Computed values

| crystal | symmetry | functional | remark | E_f [eV per atom] |
|---|---|---|---|---|
| trigonal CdHgTe2 (cadmium mercury telluride) | P3m1, no. 156 | r²SCAN+SOC | doubtful: it includes the strain energy of another functional's geometry | -0.39 |